AgCaMgSr [Cm] by HSE06 (remark: doubtful: it includes the strain energy of another functional's geometry) → energy relative to the Pm order 1.101 meV/atom
ordered MoSe1.5Te0.5 [P-1], P-1 order with 46% unlike pairs by r2SCAN (remark: doubtful: it includes the strain energy of another functional's geometry) → energy relative to the Pm order 39.60 meV/atom
Co4Ge4TaV3 [P-1] by HSE06 (remark: doubtful: it includes the strain energy of another functional's geometry) → energy relative to the Pm order 2.316 meV/atom
ordered Ba0.5Sr0.25Ca0.25Se0.75S0.25 [C2/m], C2/m order with 42% unlike pairs by optB88-vdW (remark: doubtful: it includes the strain energy of another functional's geometry) → energy relative to the Pm order -0.023 meV/atom
In3GaAl2Sb6 [Cm], Cm order with 67% unlike pairs by HSE06 → energy relative to the Pm order 0.263 meV/atom
NiPdPt2Zr4 [P1], P1 order with 67% unlike pairs by LDA (remark: doubtful: it includes the strain energy of another functional's geometry) → energy relative to the Pm order -2.194 meV/atom
Al3GaGe4Se4 [C2/m] by HSE06+D3 → energy relative to the Pm order -0.778 meV/atom
TlInSn2Bi2 [Cm] by TM (remark: doubtful: it includes the strain energy of another functional's geometry) → energy relative to the Pm order -1.363 meV/atom
ordered In0.25Al0.5Ga0.25P0.75Sb0.25 [Imm2] by PBEsol+D3(BJ) (remark: doubtful: it includes the strain energy of another functional's geometry) → energy relative to the Pm order -1.120 meV/atom
ordered Cs2PdTe1.5Se0.5 [C2/m], Cm order with 0% unlike pairs by optB88-vdW (remark: doubtful: it includes the strain energy of another functional's geometry) → energy relative to the Pm order 1.990 meV/atom
ordered PtS1.5Te0.5 [P-1] by r2SCAN+D3(BJ) → energy relative to the Pm order 0.175 meV/atom
ordered NaSbSe0.5S1.5 [R-3m] by HSE12 (remark: doubtful: it includes the strain energy of another functional's geometry) → energy relative to the Pm order 18.03 meV/atom